Simulation summary

* cubic disodium telluride in Fm-3m, #225, neutral Na-on-Te antisite (NaTe), 24-atom supercell: DFT-PBEsol total magnetic moment per cell 0.926 μ_B, maximum spin magnetic moment on a single atom 0.022 μ_B
* wurtzite magnesium telluride in P63mc, #186, Bi-on-Mg substitution (BiMg), substitution level 1/18: MS2 total magnetic moment per cell 1 μ_B, maximum spin magnetic moment on a single atom 0.448 μ_B